First-principles data

According to LAK on r²SCAN geometries, an O atom (bonded to 1 In and 2 Ga; 2.91 Å from the defect) at an O vacancy holding one H (charge +1; as H on metal; the missing O was bonded to 1 Ga and 2 Zn; nearest metals Ga at 1.9 Å, Zn at 2.1 Å, Zn at 2.2 Å, Zn at 3.0 Å and Ga at 3.0 Å) in amorphous InGaZnO4 with a low mass density of 5.24 g cm⁻³ (remark: such values missed their lab check; a learned potential made the glass; includes a lasting rearrangement of the glass) has a ¹⁷O C_Q of 5.44 MHz.